orthorhombic PtAg2Cu3 intermetallic (Pmmm), cadmium incorporated on the silver sublattice (Cd_Ag), 1 in 12 | HSE06 hybrid DFT | substitution energy -0.6 eV
tetragonal Ir5Ge7 (iridium germanide) (I4mm), neutral antisite germanium on the iridium sublattice (Ge_Ir) (10-fold site), 36-atom cell | SG4 | density of states N(E) averaged over approximately EF ± 0.4 eV 0.230 states/eV per atom
monoclinic Li2UTe3 (lithium uranium telluride) (C2/m), (010)-oriented surface, 6.4 Å film | r2SCAN+SOC (remark: doubtful: the cells may be in different spin or electronic states, so their differences needn't come from the stated change) | magnetic moment per atom 0.3 μB per atom
InPbTe (C2/m) | vdW-DF3-opt1 | calculated band gap 0.0 eV
CuHfNS (R-3m), As substituting for S, 1 in 8 | DFT (PBEsol) | substitution energy 1.7 eV
CrB (Cmcm), (100) surface, 5.8 Å film | DFT-LDA | E_vac − EF 4.7 eV; vs experiment: CrB (Cmcm): work function = 3.03 eV (298 K)
rhombohedral Cd2Zn3SSe4 (R3m), neutral cadmium monovacancy (V_Cd) (next to 4 Se), 30-atom cell | DFT (PBEsol) (remark: doubtful) | total spin moment per cell 0.344 Bohr magnetons | maximum spin magnetic moment on a single atom 0.059 Bohr magnetons
tetragonal Co2PtSi2 (cobalt platinum silicide) (P4/mbm), (100)-oriented surface, 9.9 Å film | HSE06 hybrid DFT | density of states N(E) averaged over approximately EF ± 0.2 eV 0.284 states/eV per atom | spin polarisation near the Fermi level -17.80 % | maximum spin magnetic moment on a single atom 1.755 Bohr magnetons
monoclinic SrFeO2Cl (C2/m) | CHGNet 0.3.0 (machine-learned potential) (remark: not the ground state) | GH 15.30 GPa | Hill-averaged Young's modulus 41.46 GPa | Poisson's ratio (Voigt–Reuss–Hill average) 0.355 | longitudinal acoustic velocity (polycrystalline average) 4.272 km/s | transverse acoustic velocity vT in polycrystalline form 2.025 km/s | elastic-constant Debye temperature TD 255.2 K
cubic MgNbOsGa intermetallic (F-43m), (110)-oriented surface, 15.5 Å film | HISS+SOC (remark: doubtful) | E_vac − EF 4.3 eV
ZrVPt6 (P4/mmm), neutral Pt vacancy (next to 8 Pt, 2 V and 2 Zr), 32-atom cell | r2SCAN+D3(BJ) | density of states N(E) averaged over approximately EF ± 0.4 eV 0.570 states/eV per atom | spin polarisation near the Fermi level 47.44 % | total spin moment per cell 6.359 Bohr magnetons | maximum spin magnetic moment on a single atom 1.831 Bohr magnetons
tetragonal TaNb8 intermetallic (I4/mmm) | r2SCAN meta-GGA | density of states N(E) averaged over approximately EF ± 0.4 eV 1.356 states/eV per atom
MnNi6Cd (P4/mmm) | DFT (PBEsol) | magnetic moment per atom 0.7 μB per atom
trigonal CsRbLi2Mo2O8 (P3) | DFT (PBEsol) (remark: doubtful) | electron effective mass m* 5.58 m₀
monoclinic HgPb2Br4 (mercury lead bromide) (C2/m) | HSE12s | calculated band gap 2.0 eV
rhombohedral Li2ReO3 (lithium rhenium oxide) (R-3c), neutral antisite lithium on the rhenium sublattice (Li_Re), 48-atom cell, from the pure elements | r2SCAN meta-GGA | E_f -3.6 eV
monoclinic ScHf5C6 (scandium hafnium carbide) (C2/m) | r2SCAN meta-GGA | density of states N(E) averaged over approximately EF ± 0.4 eV 0.215 states/eV per atom
orthorhombic strontium hafnate (Pnma), bismuth incorporated on the hafnium sublattice (Bi_Hf), 1 in 8 | r2SCAN meta-GGA (remark: doubtful: the moment doesn't fit the electron count, so bands are partly filled on this k-mesh) | total spin moment per cell 0.778 Bohr magnetons | maximum spin magnetic moment on a single atom 0.138 Bohr magnetons
tetragonal Ta2Se (tantalum selenide) (P4/nmm) | HSE12s | density of states N(E) averaged over approximately EF ± 0.4 eV 0.508 states/eV per atom
Sc2PdAg (Fm-3m), (110) surface, 9.4 Å film | vdW-DF3-opt2 (remark: doubtful: it includes the strain energy of another functional's geometry) | surface energy σ 1.3 J/m²
trigonal Ga9NAs8 (P31m), neutral gallium monovacancy (V_Ga) (site 1 of 4), 36-atom cell, from the pure elements | DFT-LDA (remark: doubtful: it includes the strain energy of another functional's geometry) | E_f 3.0 eV
monoclinic In2AlAsSb2 (Pm), neutral antisite aluminum on the arsenic sublattice (Al_As) (next to 2 Al and 2 In), 24-atom cell, from the pure elements | r2SCAN+SOC (remark: doubtful: it includes the strain energy of another functional's geometry) | E_f 2.3 eV
Mg3Cd3S5Te (Cm), As substituting for S (site 3 of 5), 1 in 15 | mTASK (remark: doubtful) | total spin moment per cell 0.000 Bohr magnetons | maximum spin magnetic moment on a single atom 0.156 Bohr magnetons
trigonal Mn2Rh3Ge (manganese rhodium germanide) (P-3m1), (11-20)-oriented surface, 6.4 Å film | HSE06 hybrid DFT | magnetic moment per atom 1.7 μB per atom